First-principles data

CsYIn$_{2}$Br$_{6}$ (R3), I substitutional on Br (I$_{Br}$) (site 1 of 2), site fraction 1/18 | DFT (PBEsol) | unit-cell parameter a 8.140 angstrom | unit-cell edge length c 21.15 angstrom | mean dopant–nearest-neighbour distance 3.022 angstrom | volume change per atom 1.134 %
Ac2S2Te (P-3m1) | hybrid DFT (HSE06) | unit-cell parameter a 4.890 angstrom | unit-cell edge length c 8.026 angstrom | density 6.453 g/cm³ | average nearest-neighbor distance 3.051 angstrom | shortest interatomic distance 2.930 angstrom
ilmenite-type NiTiO$_{3}$, Mn substitutional on Ti (Mn$_{Ti}$), doped with 25% manganese | hybrid DFT (HSE06) (remark: not the ground state) | unit-cell parameter a 4.994 angstrom | unit-cell edge length c 13.74 angstrom | mean dopant-site bond length (CN = 6) 1.910 angstrom | volume change per atom -1.453 %
Ta2Ru3Co3 (Pmm2) | DFT (r2SCAN) | unit-cell parameter a 3.759 angstrom | b 5.316 angstrom | unit-cell edge length c 5.284 angstrom
Fe$_{3}$Ge (Pm-3m), As substitutional on Ge (As$_{Ge}$), site fraction 1/8 | DFT (r2SCAN) | unit-cell parameter a 3.669 angstrom | mean dopant-site bond length (CN = 12) 2.602 angstrom | volume change per atom 0.219 %
orthorhombic CaZrO$_{3}$, Cd substitutional on Zr (Cd$_{Zr}$), site fraction 1/8 | hybrid DFT (HSE06) | unit-cell parameter a 5.766 angstrom | b 8.018 angstrom | unit-cell edge length c 5.578 angstrom | mean dopant-site bond length (CN = 6) 2.160 angstrom | volume change per atom 0.385 %
Y$_{4}$CS$_{3}$ (I4/mmm), Se substitutional on S (Se$_{S}$) (site 1 of 2), site fraction 1/12 | DFT (r2SCAN) | unit-cell parameter a 5.460 angstrom | unit-cell edge length c 10.92 angstrom | mean dopant-site bond length (CN = 6) 2.869 angstrom | volume change per atom 0.841 %
TbAgTe$_{2}$ (P-42$_{1}$m) | DFT (PBEsol) (remark: not the ground state) | unit-cell parameter a 6.943 angstrom | unit-cell edge length c 4.713 angstrom | density 7.631 g/cm³ | average nearest-neighbor distance 2.889 angstrom | shortest interatomic distance 2.861 angstrom
Ru$_{3}$Co$_{6}$Cu$_{5}$ (P3m1), Ag substitutional on Ru (Ag$_{Ru}$) (site 2 of 3), doped with 16.7% silver | DFT (PBEsol) (remark: doubtful) | unit-cell parameter a 2.561 angstrom | unit-cell edge length c 28.64 angstrom | mean dopant-site bond length (CN = 12) 2.651 angstrom | volume change per atom 0.901 %
C40 CrSi$_{2}$ (P6$_{2}$22), Pb substitutional on Cr (Pb$_{Cr}$), site fraction 1/9 | DFT (r2SCAN) | unit-cell parameter a 4.488 angstrom | unit-cell edge length c 6.428 angstrom | mean dopant-site bond length (CN = 10) 2.716 angstrom | volume change per atom 8.081 %
TiRhPdCu (Pmmm), Ta substitutional on Ti (Ta$_{Ti}$), site fraction 1/8 | DFT (r2SCAN) | unit-cell parameter a 3.510 angstrom | b 3.845 angstrom | unit-cell edge length c 4.083 angstrom | mean dopant-site bond length (CN = 12) 2.706 angstrom | volume change per atom 0.643 %
RhPd$_{5}$ (P4/mmm) | DFT (r2SCAN) | unit-cell parameter a 2.753 angstrom | unit-cell edge length c 11.65 angstrom | density 11.94 g/cm³ | average nearest-neighbor distance 2.726 angstrom | shortest interatomic distance 2.700 angstrom
Ga$_{2}$AlNP$_{2}$ (I-4m2) | hybrid DFT (HSE06) | unit-cell parameter a 3.646 angstrom | unit-cell edge length c 15.38 angstrom | density 3.937 g/cm³ | average nearest-neighbor distance 2.194 angstrom | shortest interatomic distance 2.071 angstrom
AgAuS2 (P-1), Cu substituting for Ag, 1 in 9 | DFT (r2SCAN) | unit-cell parameter a 3.525 angstrom | b 4.321 angstrom | unit-cell edge length c 6.487 angstrom | mean dopant-site bond length (CN = 2) 2.186 angstrom | volume change per atom -0.502 %
Ba$_{2}$Al$_{4}$Si$_{3}$Ge (C222), As substitutional on Si (As$_{Si}$) (5-fold site), site fraction 1/9 | DFT (r2SCAN) | unit-cell parameter a 6.657 angstrom | b 6.761 angstrom | unit-cell edge length c 9.969 angstrom | mean dopant-site bond length (CN = 5) 2.757 angstrom | volume change per atom 0.806 %
Sc$_{6}$IrAs$_{2}$ (P-62m) | DFT (r2SCAN) | unit-cell parameter a 7.355 angstrom | unit-cell edge length c 3.884 angstrom | density 5.584 g/cm³ | average nearest-neighbor distance 2.794 angstrom | shortest interatomic distance 2.677 angstrom